Calculated properties

| compound | space group | functional | result |
|---|---|---|---|
| HfNb<sub>4</sub>Mn<sub>5</sub> | No. 123 | DFT-r2SCAN | occupation n_5d per Hf atom 3.2; occupied Hf 5d band center relative to the Fermi level -2.10 eV; occupation n_4d per Nb atom 4.3; occupied Nb 4d band center relative to the Fermi level -2.55 eV; occupation n_3d per Mn atom 5.9; occupied Mn 3d band center relative to the Fermi level -1.57 eV |
| maslovite (BiPtTe) | - | r2SCAN+rVV10 | imaginary dielectric function ε<sub>2</sub> (interband only) at 0.5 eV 58; imaginary dielectric function ε<sub>2</sub> (interband only) at 0.75 eV 32; imaginary dielectric function ε<sub>2</sub> (interband only) at 1 eV 20; imaginary dielectric function ε<sub>2</sub> (interband only) at 1.25 eV 22; imaginary dielectric function ε<sub>2</sub> (interband only) at 1.5 eV 18; imaginary dielectric function ε<sub>2</sub> (interband only) at 2 eV 24 |